First-principles data

Compound	Symmetry	Case	Functional	Remark	Surface formation energy [J/m²]
cinnabar mercuric telluride	P3121	(10-10) surface, 14.9 Å thick film	DFT (PBE)	-	0.13
Al2W	Cmmm	(1 0 0) surface, 3.7 Å thick film	DFT (LDA)	-	1.99
Heusler LiPd2Ge	Fm-3m	(110) surface, 4.2 Å film	DFT (PBE)	doubtful: it includes the strain energy of another functional's geometry	0.91
HfN2OTi2	I4mm	(1 1 0) surface, 6.5 Å thick film	revPBE	doubtful: it includes the strain energy of another functional's geometry	1.00